Computed values

A Ga atom (neighbours O at 1.84, 1.85 and 1.85 Å; H at 1.67 Å; nearest metal Zn at 2.86 Å; 1.67 Å from the defect) at an O vacancy holding one H (charge 0; as H on metal; the missing O was bonded to 2 Ga and 1 Zn; nearest metals Ga at 2.1 Å, Ga at 2.5 Å, Zn at 2.7 Å, Ga at 3.4 Å and In at 3.4 Å) in reduced-density amorphous InGaZnO4 (ρ = 5.24 g cm⁻³) was studied in LAK on r2SCAN geometries (remark: a learned potential made the glass; this form is never the stable one in HSE06), where its s contribution to the local spin moment in the PAW sphere equals 0.016 electrons, its n_p↑ − n_p↓ within the atomic PAW sphere equals 0.022 electrons and its on-site d spin population (PAW sphere) equals 0.003 electrons.
Within ωB97M-V//ωB97X-D3(BJ), the gas-phase ligand exchange SiH(N(CH3)2)3 + Si2H6 → SiH2(N(CH3)2)2 + CH3N(CH3)SiH2SiH3 (remark: not checked against measurements) is found to have a singlet TS enthalpy relative to isolated reactants (T = 298 K) of 90.7 kJ/mol.
Within r2SCAN+rVV10, O3 adsorbed on a clean 4H-SiC (11-20) slab (undissociated, 0.93 molecules/nm²) (remark: at best metastable, as a reacted form is lower in r2SCAN+rVV10) is found to have a length of the shortest adsorbate-to-surface O-Si bond of 1.71 Å, a length of the shortest adsorbate-to-surface O-C bond of 1.42 Å and a maximum change in O–O bond length upon adsorption of 0.221 Å.
The (C_O–N_O) defect complex in β-gallium sesquioxide (C1-symmetric defect at the 3-fold O site, q = +1) was studied in PBEsol at r2SCAN's lattice, where its C-N bond distance at the defect site equals 1.302 Å.